Relaxed structures from a DFT study of one Re atom on free-standing monolayer InSe with one Se vacancy in the upper face

They can include metastable forms and reference structures, such as a clean host or a free molecule. Learned potentials proposed many of the starting structures, and made any amorphous part.

A slab (In32ReSe31, net moment 3 μB), relaxed in r2SCAN+rVV10:
64
Lattice="16.0297 0 0 -8.0149 13.8821 0 0 0 19" pbc="T T F"
Se -0.002 7.027 6.481
Se 8.013 13.785 6.498
Se -5.966 10.338 6.551
Se 5.963 10.338 6.55
Se -1.998 10.42 6.619
Se 1.995 10.42 6.619
Se 8.013 0.018 6.701
Se 2.009 3.379 6.661
Se 14.017 3.379 6.66
Se 3.988 6.858 6.726
Se 8.013 6.901 6.651
Se 12.039 6.857 6.727
Se -4.028 13.878 6.7
Se 4.024 13.878 6.699
Se 5.983 3.46 6.763
Se 10.044 3.46 6.763
In -0.002 4.702 7.686
In 8.013 11.462 7.825
In 1.893 1.036 7.95
In 14.133 1.036 7.949
In -1.977 8.107 7.882
In 1.974 8.107 7.882
In 6.015 8.085 7.914
In 10.012 8.085 7.914
In -4.029 11.524 7.899
In 4.026 11.524 7.899
In -0.002 11.561 7.922
In 5.989 1.123 7.995
In 10.037 1.123 7.995
In 3.935 4.556 8.019
In 8.013 4.628 7.986
In 12.092 4.555 8.02
In -0.002 4.82 10.458
In 8.014 11.868 10.609
In -2 8.14 10.673
In 1.997 8.14 10.673
In 6.053 8.158 10.699
In 9.974 8.158 10.699
In -4.033 11.561 10.683
In -0.002 11.586 10.711
In 4.03 11.562 10.683
In 1.567 0.825 10.763
In 14.457 0.828 10.762
In 5.94 1.146 10.776
In 10.086 1.146 10.776
In 3.95 4.605 10.829
In 8.013 4.642 10.763
In 12.077 4.604 10.829
Se 6.099 10.504 11.915
Se 9.927 10.503 11.915
Se -4.171 13.867 11.941
Se 4.168 13.867 11.941
Se 8.013 0.006 12.007
Se 6.01 3.473 12.038
Se 10.017 3.473 12.038
Se -4.012 6.998 11.959
Se -0.002 6.96 11.958
Se 4.009 6.998 11.959
Se 8.013 6.967 12.013
Se -2.017 10.429 11.975
Se 2.014 10.429 11.975
Re -0.002 2.743 12.075
Se 13.781 3.35 12.519
Se 2.245 3.351 12.518

A slab (In32ReSe31, net moment 1 μB), relaxed in r2SCAN+rVV10:
64
Lattice="16.0297 0 0 -8.0149 13.8821 0 0 0 19" pbc="T T F"
Se 16.028 0 6.697
Se -2.007 3.487 6.713
Se 2.003 3.487 6.714
Se -0.002 6.943 6.741
Se -6.004 10.406 6.72
Se -2.005 10.411 6.74
Se 2.001 10.411 6.74
Se 5.999 10.406 6.72
Se -3.996 13.876 6.715
Se 3.991 13.875 6.714
Se 8.013 0.004 6.755
Se 6.009 3.471 6.751
Se 10.017 3.471 6.752
Se 4.009 6.941 6.755
Se 8.013 6.942 6.751
Se 12.017 6.941 6.755
In 2.007 1.161 7.969
In 6 1.154 8.021
In 10.026 1.154 8.021
In 14.018 1.161 7.966
In -0.002 4.623 8.007
In 3.998 4.622 8.02
In 8.013 4.628 8.026
In 12.028 4.622 8.02
In -2.003 8.1 8.018
In 2 8.1 8.018
In 6.012 8.108 8.022
In 10.014 8.108 8.021
In -4.012 11.571 8.007
In -0.002 11.566 8.017
In 4.008 11.571 8.008
In 8.013 11.566 7.981
In 1.939 1.121 10.754
In 14.087 1.12 10.751
In 5.995 1.155 10.809
In 10.031 1.155 10.808
In -0.001 4.623 10.796
In 3.998 4.616 10.808
In 8.013 4.628 10.812
In 12.03 4.616 10.808
In -2.004 8.1 10.803
In 2 8.1 10.803
In 6.016 8.111 10.809
In 10.01 8.111 10.809
In -4.013 11.571 10.796
In -0.002 11.566 10.803
In 4.009 11.571 10.797
In 8.013 11.65 10.768
Se 3.976 0 12.073
Se 8.013 0.002 12.072
Se 12.05 0 12.073
Se -1.99 3.445 12.073
Se 1.987 3.447 12.073
Se 6.006 3.469 12.085
Se 10.021 3.469 12.084
Se -0.002 6.936 12.076
Se 4.007 6.941 12.072
Se 8.013 6.945 12.086
Se 12.019 6.94 12.072
Se -6.025 10.436 12.074
Se -2.01 10.415 12.078
Se 2.006 10.415 12.078
Se 6.022 10.436 12.075
Re -0.003 0.015 12.303

A slab (In32ReSe31, net moment 3 μB), relaxed in r2SCAN+rVV10:
64
Lattice="16.0297 0 0 -8.0149 13.8821 0 0 0 19" pbc="T T F"
Se 0.085 0.005 6.344
Se 2.033 3.513 6.424
Se 1.932 10.367 6.36
Se -3.911 13.862 6.428
Se -2.005 3.472 6.504
Se 6.044 3.474 6.518
Se -0.017 6.935 6.471
Se 4.041 6.964 6.538
Se -2.001 10.398 6.492
Se 6.104 10.434 6.483
Se 12.081 0.023 6.557
Se 8.034 6.933 6.577
Se 12.002 6.927 6.559
Se -6.023 10.43 6.572
Se 8.118 0.026 6.651
Se 10.039 3.403 6.677
In 3.972 11.488 7.568
In 14.197 1.142 7.748
In 2.079 1.167 7.676
In 0.027 4.619 7.742
In 1.98 8.102 7.733
In 6.02 1.161 7.799
In 4.013 4.615 7.768
In -2 8.092 7.783
In 10.027 8.122 7.845
In 6.037 8.152 7.787
In 0.009 11.527 7.772
In -3.979 11.59 7.775
In 8.043 11.693 7.843
In 8.011 4.617 7.854
In 12.064 4.62 7.851
In 10.141 1.1 7.982
In 3.868 11.441 10.339
In 1.751 0.992 10.469
In 14.43 0.97 10.549
In -0.009 4.598 10.526
In 1.953 8.074 10.523
In 5.932 1.167 10.581
In 3.966 4.56 10.555
In 7.983 4.639 10.631
In 12.055 4.583 10.632
In -2.027 8.087 10.572
In 5.984 8.136 10.583
In 9.973 8.168 10.627
In -0.032 11.54 10.562
In -4.007 11.588 10.56
In 8.086 12.128 10.661
In 10.088 1.105 10.807
Se 3.876 0.028 11.791
Se 1.949 3.34 11.759
Se 14.099 3.331 11.797
Se -0.018 6.905 11.824
Se 3.967 6.923 11.796
Se 1.994 10.382 11.825
Se -6.08 10.554 11.81
Se 5.973 3.468 11.882
Se 10.001 3.51 11.913
Se 11.999 6.947 11.862
Se 7.97 6.977 11.885
Se -2.025 10.401 11.853
Re 5.541 12.697 11.948
Se -0.08 13.849 11.855
Se 6.217 10.373 12.124
Se 11.862 0.266 12.656

A slab (In32ReSe31, net moment 3 μB), relaxed in r2SCAN+rVV10:
64
Lattice="16.0297 0 0 -8.0149 13.8821 0 0 0 19" pbc="T T F"
Se 5.946 10.33 6.396
Se 3.905 13.869 6.399
Se 7.991 13.872 6.635
Re 5.875 12.646 6.885
Se 5.975 3.45 7.104
Se 1.949 3.407 7.219
Se 10.025 3.453 7.165
Se -0.012 6.929 7.195
Se 3.976 6.94 7.196
Se 12.017 6.938 7.193
Se 8.003 6.957 7.166
Se -2.02 10.407 7.193
Se -4.09 13.867 7.217
Se -0.017 13.856 7.194
Se 14.014 3.326 7.277
Se 2.13 10.485 7.306
Se 9.889 10.474 7.272
In 10.178 1.037 8.271
In 5.988 8.298 8.271
In 5.968 1.161 8.428
In 3.99 4.589 8.429
In 7.97 4.601 8.392
In 1.81 1.045 8.465
In -0.035 4.606 8.483
In 12.029 4.605 8.451
In -2.009 8.096 8.475
In 1.981 8.122 8.469
In 10.003 8.118 8.45
In -4.043 11.548 8.481
In 0.008 11.538 8.468
In 14.05 0.959 8.582
In 7.857 11.687 8.579
In 4.144 11.651 8.682
In 10.186 1.12 11.129
In 6.06 8.266 11.128
In 5.945 1.167 11.212
In 3.983 4.567 11.212
In 7.976 4.606 11.171
In 12.054 4.629 11.232
In 1.999 8.132 11.25
In 10.035 8.127 11.231
In 0.026 11.551 11.248
In 1.536 0.888 11.312
In -0.005 4.656 11.267
In -1.982 8.112 11.27
In -3.986 11.553 11.266
In 14.385 1.141 11.399
In 8.179 11.887 11.395
In 4.061 11.601 11.462
Se 3.873 0.025 12.433
Se 8.078 0.051 12.375
Se 1.957 3.344 12.433
Se 10.011 3.437 12.398
Se 4.082 6.972 12.375
Se 7.979 6.954 12.396
Se 6 3.465 12.51
Se -4.006 6.943 12.517
Se 12.186 0.098 12.579
Se -1.986 3.505 12.583
Se 0.027 6.961 12.557
Se -5.973 10.412 12.581
Se -1.974 10.427 12.556
Se 2.007 10.415 12.604
Se 6.176 10.507 12.578

A slab (In32ReSe31, net moment 3 μB), relaxed in r2SCAN+rVV10:
64
Lattice="16.0297 0 0 -8.0149 13.8821 0 0 0 19" pbc="T T F"
Re 5.942 12.686 6.017
Se -2.002 3.498 7.53
Se -5.99 10.401 7.531
Se 5.995 10.421 7.541
Se 7.918 13.826 7.487
Se 4.009 13.864 7.542
Se 7.983 0.008 7.603
Se 1.967 3.431 7.619
Se 5.98 3.454 7.593
Se 10.003 3.472 7.579
Se -4.005 6.944 7.586
Se 0.008 6.943 7.575
Se 3.999 6.91 7.604
Se 8.008 6.928 7.58
Se -2.001 10.418 7.576
Se 2.01 10.415 7.563
Se -4.061 13.871 7.62
In 12.032 4.621 8.841
In 10.017 8.111 8.842
In 1.956 1.131 8.949
In 5.96 1.146 8.887
In 9.959 1.185 8.881
In 14.018 1.224 8.911
In -0.024 4.636 8.878
In 3.972 4.588 8.888
In 7.986 4.611 8.86
In 6.006 8.034 8.883
In -1.993 8.105 8.853
In 1.997 8.101 8.858
In -4.016 11.544 8.878
In 3.972 11.547 8.892
In 8.066 11.528 8.916
In -0.002 11.561 8.858
In 7.975 4.605 11.648
In 12.03 4.624 11.628
In -1.975 8.117 11.642
In 2.034 8.135 11.643
In 10.018 8.109 11.628
In 0.045 11.579 11.643
In 1.438 0.837 11.719
In 5.906 1.137 11.676
In 10.088 1.165 11.677
In 14.399 1.222 11.737
In 3.937 4.549 11.677
In -0.009 4.653 11.673
In 6.053 8.156 11.679
In -3.995 11.552 11.674
In 4.109 11.627 11.673
In 8.254 11.861 11.743
Se 3.82 0.004 12.861
Se 8.016 0.019 12.89
Se 12.21 0.08 12.862
Se 1.913 3.315 12.864
Se 5.979 3.453 12.945
Se 10.014 3.489 12.912
Se -3.995 6.95 12.881
Se 4.023 6.935 12.89
Se 8.028 6.928 12.912
Se 0.039 6.983 12.925
Se -1.951 10.428 12.925
Se 2.085 10.461 12.91
Se 6.17 10.533 12.865
Se -2.017 3.552 12.98
Se -5.949 10.361 12.983

A slab (In32ReSe31, net moment 1 μB), relaxed in r2SCAN+rVV10:
64
Lattice="16.0297 0 0 -8.0149 13.8821 0 0 0 19" pbc="T T F"
Se 0.013 0.01 6.746
Se -2.001 3.591 6.685
Se -5.907 10.356 6.685
Se 5.966 10.36 6.733
Se 3.938 13.871 6.732
Se -3.987 6.955 6.818
Se 0.024 6.956 6.85
Se -1.98 10.428 6.85
Se 5.968 3.447 6.934
Se 9.986 3.463 6.903
Se 7.991 6.919 6.903
Se 2.003 10.413 6.868
Se 3.906 0.036 7.025
Se 7.972 0.024 6.953
Se 1.983 3.368 7.025
Se 4.005 6.895 6.952
In 13.992 1.228 7.845
In 8.058 11.507 7.845
In 10.042 1.136 8.148
In -0.029 4.641 8.128
In 12.042 4.639 8.075
In -1.987 8.11 8.113
In 6.003 8.131 8.148
In 10.037 8.111 8.075
In -4.012 11.539 8.128
In 4.038 11.588 8.06
In 5.95 1.152 8.247
In 3.972 4.579 8.247
In 7.974 4.605 8.188
In 1.999 8.105 8.161
In 0.003 11.563 8.162
In 1.858 1.074 8.444
In 14.116 1.417 10.602
In 8.282 11.513 10.602
In -0.001 4.664 10.922
In 12.019 4.671 10.86
In -1.97 8.12 10.906
In 2.026 8.118 10.943
In 10.053 8.075 10.861
In -3.979 11.552 10.922
In 0.028 11.58 10.943
In 4.04 11.589 10.852
In 5.915 1.143 11.032
In 10.119 1.166 10.956
In 3.946 4.553 11.033
In 7.96 4.597 10.974
In 6.067 8.181 10.956
In 1.363 0.79 11.286
Re 7.019 13.307 12.127
Se 8.068 0.021 12.203
Se 1.884 3.354 12.202
Se 10.048 3.491 12.189
Se 13.989 3.52 12.16
Se -3.985 6.955 12.166
Se 0.019 6.969 12.214
Se 4.05 6.977 12.203
Se 8.046 6.958 12.189
Se -1.972 10.418 12.214
Se 2.067 10.45 12.191
Se 10.041 10.357 12.161
Se 6.128 10.687 12.205
Se -4.17 13.84 12.201
Se 4.306 13.848 12.204
Se 5.985 3.457 12.315

A slab (In32ReSe31, net moment 3 μB), relaxed in r2SCAN+rVV10:
64
Lattice="16.0297 0 0 -8.0149 13.8821 0 0 0 19" pbc="T T F"
Se -2.077 3.76 6.384
Se 11.92 0.031 6.479
Se 15.949 0 6.606
Se 1.879 10.384 6.551
Se 1.975 3.497 6.686
Se 9.949 3.529 6.738
Se -0.048 7.024 6.714
Se 7.939 0.022 6.768
Se 5.974 3.479 6.796
Se 4.009 6.965 6.778
Se 11.897 7.119 6.829
Se -2.12 10.446 6.769
Se -4.062 13.848 6.827
Se 8.02 6.989 6.86
Se 6.09 10.522 6.912
Se 9.706 10.635 7.338
In 13.939 1.391 7.547
In 3.87 11.595 7.757
In 10.027 1.161 7.897
In -0.07 4.658 7.884
In 12.008 4.707 7.903
In 1.881 1.174 8.006
In 3.938 4.627 8.036
In 1.974 8.15 7.974
In -0.039 11.549 7.96
In 5.934 1.161 8.07
In 7.961 4.646 8.082
In -2.034 8.15 8.051
In 5.985 8.164 8.054
In 9.926 8.192 8.235
In -4.047 11.592 8.186
In 7.646 12.039 8.559
In 14.205 1.474 10.295
In 3.883 11.473 10.51
In 1.291 0.766 10.73
In 10.158 1.112 10.691
In -0.001 4.605 10.688
In 12.066 4.574 10.69
In 0.107 11.519 10.75
In 3.908 4.489 10.825
In -1.938 8.066 10.84
In 2.042 8.093 10.768
In 6.08 8.063 10.831
In 5.901 1.086 10.856
In 7.975 4.549 10.875
In 10.083 7.936 10.997
In -3.741 11.471 10.951
Re 6.978 12.886 11.055
Se 4.493 13.732 11.739
Se 6.016 10.616 11.795
In 8.996 11.625 11.829
Se 1.85 3.22 11.928
Se 10.089 3.393 12.015
Se 14.039 3.44 11.99
Se 0.078 6.871 12.038
Se 4.017 6.889 12.041
Se -4.266 13.833 11.996
Se 0.09 13.863 11.977
Se 5.949 3.397 12.134
Se -3.878 6.778 12.121
Se 2.071 10.389 12.075
Se 7.997 6.862 12.217
Se -1.749 10.348 12.195
Se -5.348 9.997 12.615

A slab (In32ReSe31, net moment 3 μB), relaxed in r2SCAN+rVV10:
64
Lattice="16.0297 0 0 -8.0149 13.8821 0 0 0 19" pbc="T T F"
Se 0 0.001 6.587
Se 1.776 10.281 6.608
Se 5.982 10.403 6.714
Se 3.985 13.863 6.713
Se 1.978 3.535 6.823
Se 3.98 6.929 6.844
Se -3.965 13.83 6.824
Se -0.023 13.866 6.845
Se 6.014 3.473 6.873
Se 10.014 3.486 6.895
Se -0.118 6.85 6.875
Se 8.025 6.93 6.895
Se -2.143 10.357 6.874
Se 11.965 6.909 6.977
Se 13.983 3.203 7.218
Se 9.764 10.51 7.219
In 3.83 11.468 7.762
In 1.935 1.118 7.89
In 1.92 8.066 8.043
In -0.071 11.513 8.043
In 5.999 1.148 8.129
In 10.056 1.112 8.057
In 3.993 4.622 8.128
In 5.99 8.154 8.056
In -0.033 4.562 8.188
In 8.005 4.623 8.177
In 12.001 4.575 8.238
In -2.049 8.073 8.196
In 9.961 8.107 8.238
In -4.082 11.574 8.188
In 14.067 0.693 8.323
In 7.632 11.838 8.325
In 3.783 11.439 10.529
Re 6.405 12.957 10.537
In 1.919 1.109 10.694
In 10.178 1.128 10.839
In 1.997 8.122 10.838
In 6.065 8.251 10.838
In 0.016 11.552 10.838
In 6.029 1.174 10.914
In 4.03 4.636 10.914
In 8.025 4.634 10.972
In 11.997 4.644 11.016
In 0.077 4.746 10.96
In -1.992 8.107 10.989
In 10.018 8.071 11.015
In -3.869 11.578 10.96
In 14.684 1.447 11.42
In 8.594 12.001 11.419
Se 5.937 10.706 11.924
Se 4.226 13.67 11.925
Se 3.924 0.052 12.135
Se 2.006 3.374 12.135
Se 4.045 7.016 12.093
Se 1.995 10.408 12.139
Se 0.084 13.879 12.093
Se 10.025 3.4 12.235
Se 6.009 3.471 12.224
Se 7.956 6.983 12.235
Se -3.989 6.954 12.311
Se 0.063 7.014 12.256
Se -1.912 10.432 12.256
Se -1.93 3.701 12.413
Se -5.778 10.364 12.411

A slab (In32ReSe31, net moment 3 μB), relaxed in r2SCAN+rVV10:
64
Lattice="16.0297 0 0 -8.0149 13.8821 0 0 0 19" pbc="T T F"
Se 0.056 0.011 6.644
Se 3.889 13.875 6.596
Se 5.984 10.326 6.656
Se 2.002 3.485 6.923
Se 3.974 6.896 6.947
Se -3.955 13.844 6.943
Se 6.016 3.471 6.957
Se 10.004 3.478 6.986
Se -0.057 6.901 6.975
Se 8.029 6.935 6.965
Se 11.993 6.942 7.033
Se -2.047 10.373 6.993
Se -0.02 13.858 6.961
Se 2.072 10.434 7.141
Se 13.989 3.264 7.229
Se 9.848 10.524 7.276
In 13.98 0.69 8.15
In 1.95 1.099 8.068
In 10.09 1.093 8.129
In 5.985 8.158 8.119
In 4.27 11.728 8.119
In 6.018 1.162 8.234
In -0.004 4.572 8.231
In 4 4.597 8.236
In 1.981 8.047 8.221
In -0.032 11.553 8.234
In 8 4.635 8.254
In 11.997 4.606 8.28
In -2.021 8.078 8.292
In 9.974 8.113 8.299
In -4.008 11.586 8.307
In 7.626 11.753 8.253
Re 5.986 12.737 10.282
In 2.103 0.995 10.904
In 10.105 1.11 10.936
In 6.02 8.208 10.916
In 6.09 1.195 11.015
In 0.074 4.617 11.004
In 4.022 4.58 11.026
In 8.007 4.664 11.042
In 1.964 7.96 10.995
In 3.778 11.393 11.048
In -0.1 11.565 11.011
In 11.946 4.681 11.055
In -2.011 8.069 11.087
In 9.959 8.167 11.073
In -3.915 11.59 11.087
In 14.184 1.264 11.17
In 8.406 12.437 11.246
Se 6.081 10.597 12.056
Se 1.997 3.299 12.242
Se 4.044 6.943 12.239
Se 4.121 0.038 12.329
Se 8.09 -0.001 12.264
Se 10.001 3.415 12.282
Se -1.979 3.509 12.319
Se 6.031 3.482 12.333
Se 7.946 6.998 12.302
Se 1.87 10.294 12.287
Se -6.054 10.571 12.264
Se 4.051 13.781 12.26
Se -0.008 6.87 12.366
Se 11.975 6.978 12.372
Se -1.992 10.368 12.404

A slab (In32ReSe31, net moment 3 μB), relaxed in r2SCAN+rVV10:
64
Lattice="16.0297 0 0 -8.0149 13.8821 0 0 0 19" pbc="T T F"
Se 5.927 10.236 5.804
Se 7.711 13.57 7.47
Se 6.009 3.51 7.615
Re 5.997 11.545 7.6
Se 1.981 3.38 7.724
Se 10.032 3.395 7.741
Se -1.995 3.457 7.668
Se -0.006 6.923 7.675
Se 12.03 6.909 7.717
Se 7.958 7.121 7.741
Se -5.908 10.412 7.719
Se -1.995 10.384 7.717
Se 1.906 10.419 7.716
Se 4.247 13.616 7.663
Se -4.023 13.856 7.723
Se 4.073 7.117 7.773
Se -0.003 13.859 7.75
In 6.03 8.865 8.704
In 5.989 1.224 8.949
In 4.023 4.702 8.897
In 7.98 4.719 8.899
In 1.877 0.99 8.955
In 10.09 1.028 8.981
In 14.09 1.152 8.952
In 0 4.618 8.955
In 12.04 4.59 8.973
In -1.992 8.068 8.994
In 1.959 8.1 8.982
In 10.051 8.099 8.992
In -0.046 11.545 9.047
In -3.947 11.552 9.031
In 3.859 11.317 9.201
In 8.174 11.399 9.152
In 6.067 8.321 11.535
In 5.935 1.206 11.737
In 0.002 4.644 11.737
In 3.995 4.632 11.684
In 7.986 4.671 11.689
In 1.564 0.959 11.8
In 14.326 1.023 11.764
In 10.104 1.148 11.786
In 12.064 4.589 11.756
In -1.992 8.095 11.79
In 1.974 8.14 11.773
In 10.029 8.148 11.782
In -4.009 11.558 11.81
In -0.004 11.553 11.831
In 8.101 11.85 11.926
In 3.96 11.561 11.963
Se 3.843 0.051 12.936
Se 1.979 3.385 12.921
Se 4.093 7.02 12.855
Se 7.952 7.009 12.918
Se 7.996 0.046 12.988
Se -1.942 3.371 12.999
Se 5.996 3.515 13.004
Se 9.996 3.495 12.978
Se 12.028 6.912 13.036
Se 12.176 0.064 13.063
Se 0.007 6.924 13.065
Se -2.014 10.404 13.097
Se -5.998 10.451 13.141
Se 6.102 10.548 13.108
Se 1.941 10.389 13.196

A slab (In32ReSe31, net moment 3 μB), relaxed in r2SCAN+rVV10:
64
Lattice="16.0297 0 0 -8.0149 13.8821 0 0 0 19" pbc="T T F"
Se -7.94 13.844 6.684
Se 2.02 3.583 6.835
Se 5.921 10.342 6.834
Se 4.04 0.037 6.942
Se 12 0 6.917
Se 14.013 3.483 6.923
Se 1.974 10.424 6.949
Se 9.997 10.366 6.946
Se 8.019 0.013 6.97
Se 6.015 3.478 6.966
Se 10.014 3.472 6.961
Se 3.998 6.946 6.975
Se 8.009 6.932 6.965
Se 12.012 6.931 6.97
Se -0.028 6.955 6.95
Se -2.061 10.442 6.976
In 1.993 1.276 8.047
In 7.901 11.526 8.047
In 14.107 1.103 8.065
In 6.025 1.171 8.249
In 10.031 1.16 8.236
In -0.002 4.62 8.208
In 4.004 4.631 8.23
In 8.017 4.625 8.245
In 12.025 4.614 8.237
In -2.023 8.118 8.231
In 1.974 8.112 8.221
In 6.006 8.099 8.229
In 10.012 8.078 8.249
In -4.085 11.612 8.24
In -0.029 11.573 8.23
In 4.009 11.571 8.206
Re -7.914 13.828 9.486
In 6.007 1.171 11.034
In 10.06 1.162 11.022
In 0.01 4.592 10.996
In 4.002 4.594 11.019
In 8.023 4.622 11.031
In 12.038 4.589 11.023
In -2.008 8.104 11.015
In 1.988 8.106 11.003
In 6.037 8.12 11.018
In 10.004 8.094 11.034
In -4.056 11.596 11.022
In -0.008 11.568 11.014
In 4.042 11.577 10.995
In 14.297 1.001 11.06
In 1.812 1.074 11.136
In 7.991 11.781 11.134
Se 3.967 0.033 12.294
Se 8.032 0.007 12.283
Se 12.11 0.015 12.25
Se 1.996 3.443 12.316
Se 14.056 3.386 12.251
Se 6.013 3.478 12.312
Se 10.026 3.466 12.311
Se -0.005 6.922 12.272
Se 4.01 6.94 12.25
Se 8.009 6.934 12.311
Se 12.024 6.923 12.284
Se -2.032 10.427 12.279
Se 2.017 10.425 12.271
Se 6.032 10.434 12.313
Se 9.968 10.43 12.292

A slab (In32ReSe31, net moment 3 μB), relaxed in r2SCAN+rVV10:
64
Lattice="16.0297 0 0 -8.0149 13.8821 0 0 0 19" pbc="T T F"
Se 6.002 3.432 6.826
Se 10.028 3.431 6.827
Se -1.991 3.457 6.752
Se 1.991 3.457 6.752
Se -3.986 6.905 6.777
Se 3.987 6.907 6.778
Se 8.015 6.897 6.789
Se -2.012 10.382 6.836
Se 2.01 10.382 6.836
Se -3.993 13.834 6.773
Se 0 13.839 6.816
Se 3.991 13.832 6.774
Se 0 6.912 6.858
Se 6.095 10.422 6.978
Se 9.932 10.42 6.98
Se 8.015 13.73 7.242
In 6.001 1.105 8.078
In 10.027 1.105 8.079
In 2.099 1.189 8.106
In 13.93 1.188 8.103
In 0 4.569 8.082
In 3.979 4.599 8.067
In 8.015 4.596 8.08
In 12.052 4.598 8.068
In 5.995 8.036 8.059
In 10.036 8.034 8.059
In -2.02 8.067 8.104
In 2.019 8.068 8.104
In -4.022 11.549 8.094
In -0.001 11.534 8.105
In 4.02 11.547 8.095
In 8.013 11.369 8.638
In 6.028 8.008 10.831
In 10.001 8.002 10.831
In 6.026 1.126 10.866
In 9.998 1.126 10.867
In 2.196 1.232 10.884
In 13.827 1.229 10.881
In -0.002 4.569 10.88
In 3.989 4.615 10.864
In 8.012 4.595 10.863
In 12.038 4.613 10.864
In -2.024 8.074 10.889
In 2.021 8.073 10.89
In -0.003 11.535 10.894
In -3.946 11.618 10.879
In 3.938 11.617 10.88
Re 8.01 10.923 11.279
In 8.011 13.431 11.318
Se 6 3.444 12.125
Se 10.024 3.444 12.126
Se -0.002 6.904 12.127
Se 2.013 3.485 12.216
Se 14.013 3.481 12.215
Se 4.016 6.907 12.167
Se 8.013 6.89 12.169
Se 12.013 6.904 12.169
Se -5.906 10.31 12.19
Se 5.899 10.313 12.195
Se -1.999 10.383 12.183
Se 1.991 10.383 12.184
Se -3.938 13.87 12.247
Se -0.003 13.852 12.162
Se 3.933 13.87 12.248

A slab (In32ReSe31, net moment 3 μB), relaxed in r2SCAN+rVV10:
64
Lattice="16.0297 0 0 -8.0149 13.8821 0 0 0 19" pbc="T T F"
Se 0.276 0.086 6.369
Se 11.795 0.094 6.426
Se 2.072 3.539 6.717
Se 4.102 -0.001 6.763
Se 6.028 3.543 6.832
Se -0.012 6.891 6.849
Se 4.025 7.001 6.838
Se 8.007 7.03 6.847
Se -1.98 10.369 6.807
Se 8.031 0.019 6.894
Se 9.979 3.532 6.862
Se 12.034 6.892 6.882
Se -5.914 10.409 6.906
Se 1.995 10.414 6.952
Se 14.022 3.16 7.101
Se 5.994 10.59 7.325
In 14.082 0.534 7.817
In 2.07 1.212 7.999
In 8.279 11.879 7.988
In 6.014 1.217 8.086
In 10.077 1.204 8.089
In 0.038 4.526 8.06
In 12.039 4.559 8.147
In 4.003 4.667 8.101
In 7.999 4.714 8.137
In 1.992 8.048 8.147
In -1.994 8.075 8.13
In -3.889 11.622 8.13
In -0.062 11.576 8.136
In 3.766 11.944 8.106
In 6.006 8.074 8.206
In 10.037 8.08 8.175
Re 6.068 12.187 9.567
In 0.02 4.459 10.822
In 2.015 0.996 10.864
In 6.023 1.224 10.855
In 10.026 1.165 10.929
In 3.978 4.6 10.902
In 11.987 4.571 10.916
In 7.993 4.722 10.927
In -2.016 8.043 10.918
In 1.956 7.983 10.925
In -0.08 11.546 10.912
In -3.941 11.595 10.92
In 13.721 0.596 10.958
In 5.98 8.108 10.964
In 9.976 8.184 10.956
In 8.345 12.618 10.984
In 3.837 11.723 11.164
Se 6.163 10.625 11.791
Se 14.03 3.066 11.875
Se -6.107 10.611 12.018
Se 7.984 0.007 12.121
Se 1.995 3.321 12.14
Se 4.111 0.032 12.171
Se 6.01 3.512 12.179
Se 9.959 3.492 12.193
Se -0.052 6.767 12.159
Se 3.977 6.914 12.232
Se 11.998 6.91 12.187
Se -2.016 10.343 12.23
Se 1.908 10.323 12.18
Se 7.999 7.013 12.262
Se 11.712 0.051 12.631

A slab (In32ReSe31, net moment 3 μB), relaxed in r2SCAN+rVV10:
64
Lattice="16.0297 0 0 -8.0149 13.8821 0 0 0 19" pbc="T T F"
Se 0.273 0.102 6.274
Se 11.773 0.09 6.49
Se 2.058 3.567 6.789
Se -3.89 13.863 6.82
Se 6.023 3.538 6.904
Se 9.975 3.521 6.945
Se -0.016 6.905 6.916
Se 4.009 6.984 6.893
Se 7.994 7.016 6.921
Se -1.972 10.365 6.873
Se 8.024 0.02 6.963
Se 12.013 6.902 6.976
Se -5.943 10.417 6.963
Se 14.016 3.183 7.13
Se 2.029 10.429 7.07
Se 5.991 10.521 7.479
In 14.102 0.54 7.842
In 2.027 1.183 7.903
In 8.216 11.945 7.953
In 0.005 4.542 8.129
In 6.018 1.218 8.16
In 10.076 1.19 8.168
In 12.038 4.553 8.219
In 4.004 4.67 8.176
In 7.997 4.706 8.215
In 1.996 8.044 8.221
In -1.999 8.078 8.203
In 10.004 8.097 8.243
In -3.905 11.595 8.175
In -0.054 11.58 8.207
In 3.848 11.96 8.184
In 5.981 8.007 8.31
Re 6.155 12.376 9.659
In 1.996 0.989 10.755
In 5.998 1.218 10.928
In -0.006 4.484 10.895
In 10.014 1.155 11.009
In 3.964 4.589 10.973
In 11.978 4.569 10.991
In 7.981 4.702 11.004
In -2.009 8.044 10.991
In 1.971 7.988 10.997
In 9.957 8.151 11.027
In -3.902 11.565 10.966
In -0.053 11.553 10.979
In 13.77 0.673 11.129
In 5.963 8.039 11.054
In 8.399 12.365 11.061
In 3.938 11.767 11.238
Se 6.182 10.542 11.842
Se 14.021 3.144 12.032
Se 1.963 3.256 12.142
Se 4.02 0.021 12.179
Se 7.951 0.007 12.202
Se -0.043 6.785 12.241
Se 1.97 10.352 12.205
Se -6.02 10.562 12.177
Se 5.989 3.497 12.258
Se 9.952 3.483 12.267
Se 3.949 6.875 12.333
Se 11.994 6.916 12.252
Se -1.988 10.347 12.305
Se 8.001 6.98 12.356
Se 11.688 0.063 12.726
